DFT results

DFT (PBE) gives stannite-type CuZn₂InSe₄ (at 0.5 GPa) a frequency of the lowest Γ-point optical mode (negative values denote imaginary frequencies) of 61.76 cm-1.

PET-OMAD-S (machine-learned potential) gives Na4AsBr (I4/mmm) (-1% biaxial strain in the (001) plane) a frequency of the lowest Γ-point optical mode (negative values denote imaginary frequencies) of 31.91 cm-1.